First-principles data

Q: What does r2SCAN with HSE06 band edges give for crystalline Hf3TaN4 on amorphous HfSiO4 with 4.5 O/nm² between them (remark: a learned potential made the glass; doubtful)?
A: The hole barrier is 4.418 eV.

Q: What does r2SCAN+rVV10 with HSE06 band edges give for Pm-3m Ti3AlC(100) on P63/m Si3N4(10-10) (remark: this method failed a lab check: a barrier's change between two metals on one substrate)?
A: The electron barrier is 3.24 eV and the hole barrier is 2.55 eV.